Computed values

compound, space group, functional, result
Mg2Zr3TiC2, P3m1, r²SCAN, mass per unit volume 4.49 g/cm3; E_hull (compound itself excluded from the hull) 59 meV atom⁻¹; cohesive energy of the solid 5.56 eV atom⁻¹; total DOS at the Fermi energy 0.69 per eV per atom
Rh2Zn2B(041), Cmcm, r²SCAN, surface energy σ 1.62 J/m²